At the DFT-HSE06 level, a Si vacancy near the interface of SiO₂ on the (112̄0) face of 4H-SiC (in 4H-SiC, 3.8 Å from interface 1, site coordinated by 4 C) (remark: one site in one model; the defect moves or rebonds away from this site; this method missed its lab check) shows a transition level above valence band of 4H-SiC (+2/+1) of 1.14 eV, a transition level below conduction band of 4H-SiC (+2/+1) of 2.00 eV, a transition level above valence band of amorphous SiO2 (+2/+1) of 3.53 eV, a transition level below conduction band of amorphous SiO2 (+2/+1) of 3.94 eV, a transition level above valence band of 4H-SiC (+1/0) of 2.02 eV and a transition level below conduction band of 4H-SiC (+1/0) of 1.11 eV.